| Formula | Symmetry | Case | Method | Remark | Result |
|---|---|---|---|---|---|
| WNbSe4 | P-6m2, no. 187 | neutral W antisite on the Nb site, supercell size: 24 atoms | rev-vdW-DF2 | doubtful | DOS within ~0.4 eV of EF 0.312 states/eV per atom |
| FeC2N2S2 | C2/m, no. 12 | 2D sheet, 1 monolayer | GGA-PBEsol | - | net magnetic moment μ 0.6 μB per atom |
| CsKZnS2O6 | R3m | - | GGA-PBEsol | - | effective mass of electrons 0.53 mₑ |
| Sn3S2Se4 | P3m1, no. 156 | - | r2SCAN+D3(BJ) | - | unit-cell parameter a 3.770 Å; c 18.48 Å |